Calculated properties

Calculations on Pt8DyP2 (C2/m) with DFT-r2SCAN yield an interband ε2 (0.5 eV) of 76, an interband ε2 (0.75 eV) of 54, an interband ε2 (1 eV) of 39, an interband ε2 (1.25 eV) of 30, an interband ε2 (1.5 eV) of 28 and an interband ε2 (2 eV) of 21. With DFT-r2SCAN, we obtain for Ir3La3Sb4 (I-43d) an interband ε2 (3 eV) of 12 and an interband ε2 (5 eV) of 11. Calculations on ordered Sr2.5Ca0.5Bi2 (C2/m) with r2SCAN+rVV10 yield an interband ε2 (3 eV) of 14 and an interband ε2 (5 eV) of 7.3. With DFT-r2SCAN, we obtain for In4Zn3Ba2Ge (P-4m2) an interband ε2 (3 eV) of 14 and an interband ε2 (5 eV) of 5.3. With DFT-r2SCAN, we obtain for Mg6PdAg5 (P2/m) an interband ε2 (3 eV) of 4.6 and an interband ε2 (5 eV) of 2.8. With DFT-r2SCAN, we obtain for PdBaSi3 (I4mm) an interband ε2 (0.5 eV) of 58, an interband ε2 (0.75 eV) of 39, an interband ε2 (1 eV) of 36, an interband ε2 (1.25 eV) of 22, an interband ε2 (1.5 eV) of 13 and an interband ε2 (2 eV) of 12. With DFT-r2SCAN, we obtain for InZr2HfN (P4/mmm) an interband ε2 (3 eV) of 18 and an interband ε2 (5 eV) of 8.4. With DFT-r2SCAN, we obtain for Ga4Pd2Ca3 (C2/m) an interband ε2 (3 eV) of 6.5 and an interband ε2 (5 eV) of 5.0. Calculations on Sn2AgMg8 (C2/m) with DFT-r2SCAN yield an interband ε2 (3 eV) of 12 and an interband ε2 (5 eV) of 1.9. Calculations on Ga9Au2Y3 (Immm) with DFT-r2SCAN yield an interband ε2 (3 eV) of 19 and an interband ε2 (5 eV) of 7.4. Calculations on GaRh2CaSi (I4mm) with DFT-r2SCAN yield an interband ε2 (3 eV) of 12 and an interband ε2 (5 eV) of 5.0. Calculations on In5Ca3Br12 (P-62m) with r2SCAN+rVV10 yield an interband ε2 (0.5 eV) of 8.3, an interband ε2 (0.75 eV) of 1.6, an interband ε2 (1 eV) of 0.56, an interband ε2 (1.25 eV) of 0.17, an interband ε2 (1.5 eV) of 0.09 and an interband ε2 (2 eV) of 0.26.